HSE06 on r2SCAN geometries predicts that a Ga atom (bonded to 5 O; 3.70 Å from the defect) at interstitial H (charge -1; as a hydroxyl; nearest metals In at 2.5 Å, In at 2.5 Å, Zn at 2.5 Å, In at 2.8 Å and In at 3.0 Å) in amorphous 4:1:1 indium-gallium-zinc oxide (remark: such values missed their lab check; a learned potential made the glass; metals trap two of the electrons, and in HSE06 such forms are almost never as stable as charge +1; includes a lasting rearrangement of the glass; the sign means little, as η is near 1) has a C_Q(⁷¹Ga) of -17.9 MHz.
HSE06 at r2SCAN's lattice predicts that the complex formed by a Ge substitutional on Y and a Si substitutional on Y in cubic yttrium sesquioxide (Ia3̄, #206) (charge -2, C1 symmetry, local vibrational mode: the highest of 3, mainly a stretch of O-Si) (remark: its lab check passed, but had no case like this) has an ω_harm of 868 1/cm.
DD-PBE0 on HSE06 geometries predicts that a Pd substitutional on Al in α-aluminum(III) oxide (charge -1, spin 1, about C3 symmetry, nucleus: Pd with 6 O at 2.07 to 2.18 Å, part of the defect and with the most spin) (remark: transition-metal guests' couplings missed their lab check; the orbital term is left out, and may be large) has a dipolar ¹⁰⁵Pd hyperfine coupling constant T (A∥ = A_iso + 2T) of 2.43 MHz.
r2SCAN+rVV10 predicts that the band of the bend of OH bonded to two Hf (the highest in wavenumber of 4 such; one mode per cell) at the reacting site after the step O-H* + Si(nPr)Cl3 → O-Si(nPr)Cl2* + HCl on hydroxylated m-HfO₂(1̄11) surface (OH coverage: 2.3 nm⁻² terminal, 2.3 nm⁻² bridging) (computational cell 1.3 nm² in area) (remark: not checked against measurements; the product may have lower forms) has an IR intensity per cell with the field normal to the surface of 3.0 km/mol.
r2SCAN+rVV10 gives the reaction Zn(CH3)* + F* → Zn vacancy + ZnF(CH3)(g) at a top Zn atom (originally bonded to 5 F) on ZnF₂(101) facet (periodic surface cell, 1.32 nm² in area) (remark: not checked against measurements) an E_des of the etch product of 2.26 eV.
ωB97M-V//r2SCAN+rVV10 predicts that the ligand transfer F* + Al(C2H5)3 → C2H5* + AlF(C2H5)2, which hands C2H5 to a top Hf atom (originally bonded to 6 F) on amorphous HfF4 (1.39 nm² cell) (remark: not checked against measurements; one site of one small amorphous model) has an E_ads before reaction (negative = bound) of -1.45 eV, an overall reaction energy, separated reactants to separated products of 0.14 eV, a final-state energy before desorption, relative to the separated reactants of -1.85 eV and a ΔE_des of the gaseous product of 1.99 eV.
PBE0-D3(BJ)//ωB97X-D3(BJ) gives the gas-phase protolysis Ru(MeCp)2 + N2H4 → Ru(NH2NH)(MeCp) + MeCpH (MeCpH: 1-methylcyclopentadiene) (remark: the same calculation in ωB97M-V missed its lab check on transition metals' reaction enthalpies) a ΔH_rxn at 298 K of 232.3 kJ/mol.
DFT-PBEsol gives the band of the C-O stretch of O bonded to C and Hf (mixed with the rock of CH3 bonded to C; the lower in wavenumber of 2 such; 2 modes per cell) at the reacting site after the step O-H* + Hf(OiPr)4 → O-Hf(OiPr)3* + iPrOH on α-cristobalite SiO2(101) with 4.9 single silanols per nm² (1.6 nm² cell) (remark: such values missed their lab check in r2SCAN+rVV10; another conformer than in r2SCAN+rVV10; the product may have lower forms) an intensity-weighted mean harmonic frequency of 988 1/cm.
r2SCAN+rVV10 gives the etch step (*C)2(*CH)CH + CH3(g) → (*C)2(*CH)C• + CH4(g) (CH3• taking H) on diamond(100)-(2×1), with one H on each dimer atom (simulation box with 1.01 nm² in-plane area) (remark: its k-points omit Γ, so the gap may be too wide) an E_HOMO (slab, before reaction, vs. vacuum) of -4.66 eV, a vacuum-referenced lowest unoccupied eigenvalue of the slab prior to the step of -0.30 eV and a top of the slab's occupied states relative to vacuum at the end of the step, with any evolved gas removed of -4.33 eV.
DFT-HSE06 predicts that interstitial O near the Al₂O₃/Si(001) interface (0.6 Å into the Si from interface 2, the lower (001) face of Si against Al2O3, bonded to 2 Si at charge 0, bonded to 2 Al at charge -2, Fermi level at the VBM of Si, against O2 molecules) (remark: one site in one model; not converged with the cell's size; its depth differs with its charge; not checked against measurements) has a formation energy (q = -2) of -0.92 eV.
HSE06 ΔSCF on r2SCAN+rVV10 geometries predicts that an Al atom (bonded to 2 C and Cl, and to 2 O of the surface) of intact adsorbed AlMe2Cl on surface-hydroxylated m-ZrO₂(1̄11) (4.5 OH_br/nm²) (areal coverage of 0.75 per square nanometer) (remark: not checked against measurements; partly dissociated, with a bond stretched by over 18%; a bond of the surface opens) has an Al 2p3/2 BE shift from the vapor-phase Me2AlCl value for Al with bonds to 2 C and Cl of -2.73 eV.
LAK on r2SCAN geometries predicts that an O atom (bonded to 2 Ga and 1 Zn; 2.77 Å from the defect) at interstitial H (charge +1; as a hydroxyl; nearest metals Zn at 2.3 Å, Ga at 2.4 Å, Ga at 2.9 Å, Zn at 3.0 Å and Ga at 3.1 Å) in amorphous Ga-Zn oxide (Ga:Zn = 2:1) (remark: such values missed their lab check; a learned potential made the glass; includes a lasting rearrangement of the glass) has a nuclear quadrupole coupling constant C_Q of ¹⁷O of 4.71 MHz.
DFT-r2SCAN gives O trapped at a vacancy of Ta in Ta4N5 (I4/m) (O next to 3 Ta and 1 N, host N displaced off the lattice sites, including the vacancy's formation, O taken from H2O with release of H2, removed Ta referred to the pure element) (remark: not checked against measurements) a solution energy E_sol excluding zero-point energy of 4.33 eV and a heat of solution with zero-point correction of 4.11 eV.
DFT-HSE06 predicts that a Hf atom (bonded to 5 O at 1.96 to 2.17 Å and 1 Si at 3.08 Å; 1.9 Å from the defect's centre; 2.1 Å into the amorphous HfO2 from the interface) at an O vacancy (charge 0; 1.0 Å into the amorphous HfO2 from the interface) in a stack of HfO2 on Si(001) (remark: one small model of the interface) has an IAO-derived net atomic charge q(Hf) in the ground state of 1.46 e.
r2SCAN ΔSCF gives the complex formed by a B substitutional on C and a P substitutional on C in 4H-carborundum (4H polytype, charge 0, on the C site with 4 Si at 1.89 Å and the C site with 4 Si at 1.88 to 1.90 Å, atom: P with 4 Si at 2.14 to 2.15 Å, part of the defect) (remark: such values missed their lab check, which had only other elements) a P 2p XPS chemical shift vs. P on the Si site (q = +1) of -3.57 eV, an initial-state term of ΔEB(P 2p) (reference: P on the Si site, defect charge +1) of -3.48 eV and a final-state contribution to the P 2p core-level shift relative to P on the Si site in charge state +1 of -0.09 eV.
rev-vdW-DF2 gives Ir(C₂H₄)* dissociation into Ir* and C₂H₄* on N-precovered Ir(111) (5.8 N/nm²) (slab area 1.03 × 10⁻¹⁴ cm² per cell) (remark: this method puts whole depositions too far uphill) a reaction energy at infinite separation of the adsorbed species of 0.54 eV.